First-principles data

r2SCAN+rVV10 gives Cu2ZnGaTe4 (space group I-42m) a shear modulus of 19.8 GPa, a Young's modulus E of 53.2 GPa, a Poisson ratio (ν) of 0.35, a calculated density of 6.05 g/cc, a bulk modulus of elasticity of 57.8 GPa and a universal anisotropy of 0.76.